Calculated properties

formula	symmetry	system	functional	remark	electron work function [eV]
Y4PdZn2Al	-	thin (10-10)-oriented layer, ~7 Å slab cut parallel to the {211} planes of the cubic parent structure	SG4	-	3.2
Cu11Al	P-62m	(10-10) facet, thickness t = 3.8 Å	r2SCAN	doubtful	4.4
ZrCu3	P6_3/mmc	(0001) facet, thickness t = 10.4 Å	WC	-	4.3
SrMg2Pt	Cmcm	(001) surface, 4.1 Å film	vdW-DF-C09	doubtful	2.6
LiTiTe2	P-3m1	(10-10) facet, thickness t = 10.1 Å	PBEsol	-	4.6
Ni2Cu3Al3	P-62m	(10-10) facet, thickness t = 16.8 Å	PBEsol	-	4.7
Pd2InSb	P2_1/c	(001) facet, thickness t = 12.3 Å	HSE06	-	4.4
CrRu2	C2/m	(100) facet, thickness t = 18.5 Å	v2-sregTM	-	4.5
Ti2W	P21/m	(010) surface, 11.2 Å film	PBEsol	-	4.4
Ca6Pt5Ag	-	thin (010)-oriented layer, approx. thickness: 7 Å, orientation: {110} (parent cubic basis), substitution: Mg for outermost Ca	r2SCAN	doubtful	4.3
YScCu	I4mm	(110) surface, 9.4 Å film	r2SCAN	-	3.0
Nb11W	Immm	(001) facet, thickness t = 14.7 Å	HSE06	-	3.5
Y5PtZn4	P4/mmm	(101) facet, thickness t = 13.8 Å	AM05	-	2.5
SrHfIr2Al	I-4m2	(100) facet, thickness t = 17.0 Å	optB88-vdW	-	3.2
Y2RhSn	P2_1/m	(100) facet, thickness t = 5.8 Å	TASK	-	3.5
Cu2InSeS2	Cc	(010) facet, thickness t = 11.6 Å	r2SCAN	-	5.6
Sc4Au2AgGa	R-3m	(11-20) facet, thickness t = 11.9 Å	r2SCAN	-	3.8
NbWSSe3	Pmn21	sheet, 1 layer	r2SCAN	doubtful	5.6
Ta8Zn	-	(110) film, about 14 Å thick	PBEsol	-	4.9
Hf2NbTe6	C2/m	ultrathin sheet, 1 ML	r2SCAN+D3(BJ)	-	4.7
TiRh3	Pm-3m	(111) facet, thickness t = 13.2 Å	r2SCAN+SOC	-	4.6
HfTiTa2Ge2	I4mm	(100) facet, thickness t = 7.6 Å	r2SCAN	-	4.2
Mo2AsS2	P2_1/m	(010) facet, thickness t = 6.3 Å	r2SCAN+rVV10	-	4.9
Mg5Zn	P-6m2	(11-20) facet, thickness t = 7.8 Å	LDA	-	3.1
TaWMo	I4mm	(110) facet, thickness t = 13.5 Å	MS-PBEl	-	4.5
Pd3AsSe	C2/m	(100) facet, thickness t = 15.3 Å	PBEsol	-	4.7
La8PdSn2	-	thin (001)-oriented layer, thickness ≈ 13 Å, indices referred to the ordered cell	r2SCAN	-	2.9
TiNb2Mo	Fm-3m	(110) facet, thickness t = 6.8 Å	HISS	-	4.7
AuIn8Bi2	C2/m	(100) facet, thickness t = 8.5 Å	r2SCAN	-	3.7
PdPtSb2	P-3m1	(10-10) surface, 10.7 Å film	PBEsol	-	4.6
MnAg3Se4	I-42m	(100) facet, thickness t = 14.6 Å	r2SCAN+rVV10	-	5.8
Ti3Ta2C4	C2/m	(001) facet, thickness t = 13.0 Å	r2SCAN	-	3.8